Simulation summary

crystal	symmetry	case	method	remark	result
iridium interstitial in amorphous ZrO2	-	q = -1, midgap Fermi level, mean over the most stable site in each supercell	HSE06 on r2SCAN geometries	not checked against measurements; a learned potential made the glass	solution energy relative to a free iridium atom -2.39 eV
cubic titanium carbide	Fm-3m	interstitial oxygen atom (O_i), ground-state site, kick-out geometry with O on the C site, O neighbors: 6 Ti and 1 C, matrix C shifted off-lattice, O source gas: O2	PBEsol on rescaled r2SCAN geometries	not checked against measurements	solution energy without ZPE correction -1.29 eV; ZPE-corrected solution energy (ZPE from r2SCAN) -1.26 eV
tetragonal Ti2CN	I4_1/amd	niobium replacing titanium (Nb_Ti), atomically ordered alloy	optB86b-vdW on r2SCAN geometries	not checked against measurements	solution energy of Nb relative to bulk Nb and bulk Ti 1.05 eV
cubic trimolybdenum silicide	Pm-3n	Cl bound to the Mo vacancy, Cl with 6 Mo and 3 Si neighbors, including Mo vacancy formation, chemical potentials from gaseous Cl2 for Cl and the pure element for Mo	r2SCAN+rVV10 on rescaled r2SCAN geometries	not checked against measurements	solution energy without ZPE correction 3.89 eV; ZPE-corrected solution energy (ZPE from r2SCAN) 3.92 eV
trigonal diniobium nitride	P-31m	calcium replacing niobium (Ca_Nb)	PBEsol on r2SCAN geometries	not checked against measurements	solution energy of Ca relative to bulk Ca and bulk Nb 1.60 eV
an extra Co atom in amorphous Si4O5N2	-	charge -1, Fermi level at mid-gap, mean over cells' lowest sites	r2SCAN+rVV10 on r2SCAN geometries	not checked against measurements; a learned potential made the glass	E_sol vs. bulk Co 2.74 eV; solution energy relative to a free cobalt atom -2.15 eV
cubic cobalt disilicide	Fm-3m	O bound to the Co vacancy, O neighboring 2 Si, incl. Co vacancy formation, μ_O from O2(g), μ_Co from pure Co	r2SCAN+rVV10 on rescaled r2SCAN geometries	not checked against measurements	solution energy without ZPE correction -0.23 eV; ZPE-corrected solution energy (ZPE from r2SCAN) -0.21 eV
trigonal Ni2Al3	P-3m1	titanium replacing nickel (Ti_Ni), chemical potentials bounded by the elemental phases or spontaneous vacancy formation, competing compounds not considered	PBEsol on r2SCAN geometries	not checked against measurements	heat of solution of bulk titanium at the Ni-rich limit 2.97 eV; heat of solution of bulk titanium at the Al-rich limit 1.42 eV
cubic cobalt monosilicide	P2_13	interstitial boron atom (B_i), lowest-energy site, B coordinated by 3 Si and 4 Co, referenced to α-rhombohedral B	r2SCAN+rVV10 on rescaled r2SCAN geometries	not checked against measurements	solution energy without ZPE correction 2.97 eV
amorphous Ta3N5	-	one H2 molecule, at one cell's lowest site, centred 2.48 Å from the nearest atom of the undisturbed glass, closest contact H to N 2.41 Å	r2SCAN on r2SCAN+rVV10 geometries	not checked against measurements; a learned potential made the glass; for the intact gas, which may also react with the glass	E_sol (vs. free gas, < 0 if bound) 0.34 eV
cubic nickel disilicide	Fm-3m	ruthenium replacing silicon (Ru_Si), chemical potentials bounded by the elemental phases or spontaneous vacancy formation, competing compounds not considered	RPBE on r2SCAN geometries	not checked against measurements	heat of solution of bulk ruthenium at the Ni-rich limit -0.31 eV; heat of solution of bulk ruthenium at the Si-rich limit 0.16 eV
tetragonal molybdenum disilicide	I4/mmm	calcium replacing molybdenum (Ca_Mo)	r²SCAN	not checked against measurements; may not be converged with the cell's size	solution energy of Ca relative to bulk Ca and bulk Mo 4.85 eV
TiAlN2	I41/amd	P trapped at a vacancy of Ti, P next to 3 N, one Al atom moved from its own site to a site of Ti, including the vacancy's formation, P taken from P2 gas, removed Ti referred to the pure element	PBEsol on rescaled r2SCAN geometries	not checked against measurements	solution energy without ZPE correction 4.67 eV; ZPE-corrected solution energy (ZPE from r2SCAN) 4.71 eV
tungsten interstitial in amorphous Si3N4	-	q = +4, midgap Fermi level, mean over the most stable site in each supercell	DD-PBE0 on r2SCAN geometries	not checked against measurements; a learned potential made the glass; the guest binds to a flaw of the glass in some cells; the glass settled further in some cells	solution energy relative to a free tungsten atom -1.62 eV
MoP	P-6m2	Be on Mo's site	RPBE on r2SCAN geometries	not checked against measurements	solution energy of Be relative to bulk Be and bulk Mo 2.55 eV
Ta4N3	I4/mmm	interstitial H, most stable site, H next to 6 Ta, H taken from H2 gas	PBEsol on rescaled r2SCAN geometries	not checked against measurements	solution energy without ZPE correction -0.44 eV; ZPE-corrected solution energy (ZPE from r2SCAN) -0.44 eV